Computed values

According to ωB97M-V/SMD//B3LYP-D4, the second transition state in the aqueous cleavage of the Si-O bond of Si(CH3)(OH)2-OSiH3 (a cluster model of a low-k organosilicate) by F⁻ (no further explicit waters, etchant at 1 mol/L, associative path; at this point: Si-O breaks) has a Wiberg bond index of the Si–O bond to the leaving group of 0.16, an IAO charge on the central Si atom of 1.87 e and an intrinsic atomic orbital (IAO) charge of the departing oxygen of -1.12 e.

According to ωB97M-V/SMD//B3LYP-D4, the reaction intermediate for aqueous-phase cleavage of Si-O in Si(GeH3)3-OH by HF together with H3O⁺, as a cluster model of SiGe (3 further explicit waters, etchant at 1 mol/L, its parts already together, associative path; at this point: adduct) has a Wiberg bond index of the Si–O bond to the leaving group of 0.29, an IAO charge on the central Si atom of 0.61 e, an intrinsic atomic orbital (IAO) charge of the departing oxygen of -0.74 e and a WBI of the newly formed Si–F bond of 0.40.

At the ωB97M-V/SMD//B3LYP-D4 level, the second intermediate of the SiF3–OSiH3 cluster (modelling SiO2) during acid hydrolysis of its Si–O bond with H3O⁺ in water (2 further explicit waters, etchant at 1 mol/L, associative path; at this point: adduct) shows a Wiberg bond index of the Si–O bond to the leaving group of 0.40, an IAO charge on the central Si atom of 2.05 e and an intrinsic atomic orbital (IAO) charge of the departing oxygen of -0.83 e.

According to ωB97M-V/SMD//B3LYP-D4, the third transition state in the aqueous cleavage of the Si-O bond of SiF3-OSn(OH)3 (a cluster model of a silicate of Sn) by HF with H3O⁺ (3 further explicit waters, etchant at 1 mol/L, its parts already together, associative path; at this point: Si-O forms) has a Wiberg bond index of the Si–O bond to the leaving group of 0.57, an IAO charge on the central Si atom of 2.06 e, an intrinsic atomic orbital (IAO) charge of the departing oxygen of -0.82 e and a Si-O Wiberg bond order (forming bond) of 0.03.

According to ωB97M-V/SMD//B3LYP-D4, the third transition state in the aqueous cleavage of the Si-O bond of Si(OH)2F-OH by water (helped by H3PO4) (3 further explicit waters, etchant at 1 mol/L, associative path; at this point: H transfer) has a Wiberg bond index of the Si–O bond to the leaving group of 0.49, an IAO charge on the central Si atom of 1.92 e and an intrinsic atomic orbital (IAO) charge of the departing oxygen of -0.80 e.

At the ωB97M-V/SMD//B3LYP-D4 level, the intermediate in the aqueous cleavage of the Si-O bond of Si(OH)3-OSO2OH (a cluster model of SiO2 in sulfuric acid) by H2PO4⁻ (3 further explicit waters, etchant at 1 mol/L, associative path; at this point: adduct) shows a Wiberg bond index of the Si–O bond to the leaving group of 0.50, an IAO charge on the central Si atom of 1.87 e and an intrinsic atomic orbital (IAO) charge of the departing oxygen of -0.96 e.

At the ωB97M-V/SMD//B3LYP-D4 level, the first transition state in the aqueous cleavage of the Si-O bond of Si-OH at a bridgehead of the cage Si(OSiH2O)3SiH (a cluster model of SiO2) by water (3 further explicit waters, in pure water, associative path; at this point: Si-O forms) shows a Wiberg bond index of the Si–O bond to the leaving group of 0.77, an IAO charge on the central Si atom of 1.88 e, an intrinsic atomic orbital (IAO) charge of the departing oxygen of -0.89 e and a Si-O Wiberg bond order (forming bond) of 0.27.

At the ωB97M-V/SMD//B3LYP-D4 level, the second transition state in the aqueous cleavage of the Si-O bond of SiF3-OAl(OH)2(H2O) (a cluster model of a silicate of Al) by OH⁻ (3 further explicit waters, etchant at 1 mol/L, associative path; at this point: 2 H transfers) shows a Wiberg bond index of the Si–O bond to the leaving group of 0.78, an IAO charge on the central Si atom of 2.00 e and an intrinsic atomic orbital (IAO) charge of the departing oxygen of -1.08 e.

According to ωB97M-V/SMD//B3LYP-D4, the third intermediate in the aqueous cleavage of the Si-O bond of SiF3-OAl(OH)3⁻ (a cluster model of a silicate of Al) by OH⁻ (3 further explicit waters, etchant at 1 mol/L, associative path; at this point: adduct) (remark: continuum solvation is poor at so high a charge) has a Wiberg bond index of the Si–O bond to the leaving group of 0.52, an IAO charge on the central Si atom of 2.00 e and an intrinsic atomic orbital (IAO) charge of the departing oxygen of -0.86 e.

According to ωB97M-V/SMD//B3LYP-D4, the first intermediate in the aqueous cleavage of the Si-O bond of Si(C6H5)(OH)2-OSiH3 (a cluster model of a low-k film or a silane's monolayer) by HF2⁻ (3 further explicit waters, etchant at 1 mol/L, associative path; at this point: adduct) has a Wiberg bond index of the Si–O bond to the leaving group of 0.52, an IAO charge on the central Si atom of 1.80 e, an intrinsic atomic orbital (IAO) charge of the departing oxygen of -1.02 e and a WBI of the newly formed Si–F bond of 0.45.